{"compound": "RbPbCl3", "space_group": "R-3", "method": "r2SCAN+rVV10", "hole mass (in the ab plane) [m_e]": 6.1, "hole mass (along c) [m_e]": 4.8}
{"compound": "MnZr₂TaO₈", "space_group": "No. 12", "method": "r2SCAN+U", "hole mass (at 10° from [10−1]) [m_e]": 1.6, "hole mass (along b) [m_e]": 3.6, "hole mass (at 13° from [101]) [m_e]": 6.2}
{"compound": "Sr₂SnI₆", "space_group": "No. 12", "method": "r2SCAN+rVV10", "hole mass (along b) [m_e]": 0.96, "hole mass (at 2° from the normal to the ab plane) [m_e]": 1.4, "hole mass (at 2° from a) [m_e]": 1.8}
{"compound": "KYAs₂O₇", "space_group": "No. 5", "method": "r²SCAN", "hole mass (at 3° from [10−1]) [m_e]": 7.0, "hole mass (at 20° from [101]) [m_e]": 11, "hole mass (along b) [m_e]": 12}